Computed values

compound; case; functional; remark; result
amorphous InGaZnO_x (In/Ga/Zn molar ratio 2/1/2); "O atom (bonded to 2 In and 1 Ga; 2.58 Å from the defect) at interstitial H (charge -1; as H on metal; nearest metals Zn at 1.6 Å, Ga at 1.8 Å, In at 2.8 Å, In at 3.1 Å and In at 3.3 Å)"; DFT-r2SCAN; "such values missed their lab check; a learned potential made the glass; usually not the lowest form at this charge"; "electric quadrupole coupling constant C_Q of the O-17 nucleus 5.55 MHz; quadrupolar asymmetry parameter ηQ 0.35"
amorphous In-Ga-O with In:Ga = 2:1; "O atom (bonded to 3 In and 1 Ga; 2.59 Å from the defect) at an O vacancy (charge 0; the missing O was bonded to 4 In; nearest metals In at 1.6 Å, In at 2.2 Å, In at 2.2 Å, In at 2.6 Å and In at 3.6 Å)"; LAK on r2SCAN geometries; "such values missed their lab check; a learned potential made the glass"; electric quadrupole coupling constant C_Q of the O-17 nucleus 2.79 MHz